Simulation summary

1. perovskite-type LaAlO3, stress-free, space group Imma, pseudocubic axes a ≤ b ≤ c: r2SCAN+rVV10 (remark: this method missed its lab check; its symmetry isn't settled) soft-mode frequency along the a axis 178 1/cm, soft-mode frequency along the b axis 173 1/cm, soft-mode frequency along the c axis 173 1/cm, Δε_soft/ε_ion along a 0.79, soft-mode fraction of the ionic dielectric constant along b 0.43, proportion of the ionic dielectric response along c arising from the soft phonon 0.42
2. 3-hexyne adsorbed on β-Si3N4(0001) with 6.0 NH2 and 6.0 NH per nm², associative (non-dissociative) adsorption at 0.67 nm⁻²: r2SCAN+rVV10 total Bader charge summed over the adsorbate atoms, net of nuclear charge -0.01 e, vacuum level shift upon adsorption 0.03 eV
3. MnP-type WP (Pnma): rev-vdW-DF2 (remark: not checked against measurements) heat of formation at 298 K from solid tungsten and black phosphorus, with harmonic phonons -0.384 eV atom⁻¹
4. amorphous oxide with a metal composition of In:Ga:Zn = 2:3:1, O atom (bonded to 3 In and 1 Zn; 3.65 Å from the defect) at interstitial H (charge +1; as a hydroxyl; nearest metals In at 2.7 Å, In at 2.8 Å, In at 2.9 Å, In at 2.9 Å and In at 3.0 Å): LAK on r2SCAN geometries (remark: such values missed their lab check; a learned potential made the glass) C_Q (e²qQ/h) of ¹⁷O -1.99 MHz
5. gaseous ReCl3⁻, sextet, anion of: rhenium trichloride: ωB97X-D3(BJ) (remark: a ground state's spin is unsure; the ion may have a lower form) harmonic vibrational frequency of mode 1 of 6 (ascending order) 70 1/cm, harmonic vibrational frequency of mode 2 of 6 (ascending order) 71 1/cm, harmonic vibrational frequency of mode 3 of 6 (ascending order) 86 1/cm, harmonic vibrational frequency of mode 4 of 6 (ascending order) 261 1/cm, harmonic vibrational frequency of mode 5 of 6 (ascending order) 318 1/cm, harmonic vibrational frequency of mode 6 of 6 (ascending order) 330 1/cm
6. gas-phase dissociative electron attachment e⁻ + n-Si4H10 → Si2H5⁻ + Si2H5, parent molecule: tetrasilane: B2GP-PLYP-D3(BJ)//ωB97X-D3(BJ) (remark: not checked against measurements) thermochemical reaction threshold ΔE(0 K) 1.44 eV
7. carbon (Fd-3m), [110] tensile deformation with full transverse and shear relaxation: r2SCAN meta-GGA (remark: past the first instability in r2SCAN) ε_trans (⊥ load, ⊥ [001]) at ε_axial = +20% -0.4 %, ε_trans (⊥ load, ⊥ [001]) at ε_axial = +22.5% -0.5 %, ε_trans (⊥ load, ⊥ [001]) at ε_axial = +25% -0.5 %, ε_trans (⊥ load, ⊥ [001]) at ε_axial = +27.5% -0.7 %, ε_trans (⊥ load, ⊥ [001]) at ε_axial = +30% -0.7 %
8. amorphous In-Ga-Zn oxide (In:Ga:Zn = 3:1:1), O atom (bonded to 3 In and 1 Zn; 2.86 Å from the defect) at an O vacancy holding two H (charge +2; as one H on metal and a hydroxyl; the missing O was bonded to 3 In and 1 Ga; nearest metals Ga at 1.7 Å, In at 2.3 Å, In at 2.6 Å, In at 2.9 Å and In at 3.3 Å): LAK on r2SCAN geometries (remark: such values missed their lab check; a learned potential made the glass; the sign means little, as η is near 1) C_Q (e²qQ/h) of ¹⁷O -3.32 MHz